Simulation summary

With rev-vdW-DF2, we obtain for the band of the symmetric N-C stretch of CH3 bonded to N (mixed with the rock of CH3 bonded to N; 2 modes per cell) at the reacting site after the step Si-H* + HfCp(NMe2)3 → Si-Hf(C5H5)(NMe2)2* + HNMe2 on H-saturated Si(100)-2×1 (two H per dimer, one on each Si) (supercell cross-section 1.2 nm²) (remark: not checked against measurements; the product may have lower forms) an IR intensity per cell with the field normal to the surface of 5.1 km/mol. With r2SCAN+rVV10, we obtain for the band of the Si-O stretch of OH bonded to Si (mixed with the motion of the slab's own bonds; 3 modes per cell) at the reacting site before the step O-H* + Si(nPr)(OMe)3 → O-Si(nPr)(OMe)2* + MeOH on amorphous SiO₂ with 4.1 OH/nm² (supercell cross-section 1.5 nm²) (remark: not checked against measurements; one small patch, and a learned potential made the glass; less sure, as it couples to atoms that were held) an IR intensity per cell with the field normal to the surface of 110 km/mol.